{"compound": "wurtzite ZnO", "space_group": "P63mc", "system": "N on O's site next to a vacancy of Zn, charge -2, spin 1/2, about Cs symmetry, nucleus: O with 4 Zn at 1.95 to 2.03 Å, 3.12 Å from the atom with the most spin, mean of 2 alike", "method": "PBEsol on HSE06 geometries", "Fermi contact hyperfine coupling a_iso of ¹⁷O [MHz]": -2.26, "anisotropic ¹⁷O hyperfine coupling constant b (A∥ = a + 2b) [MHz]": -1.80, "¹⁷O NQCC [MHz]": 0.63, "spin-up minus spin-down electron count in the atom's Voronoi cell [electrons]": 0.008}